rhombohedral ZnInAsSe in R3m by PET-MAD-S 1.6+D3(BJ) (machine-learned potential) => E_form -0.56 eV atom⁻¹
orthorhombic KCuO₂ in Cmcm, (100) surface, 6.7 Å thick film by HSE06 => E_surf 0.26 J/m2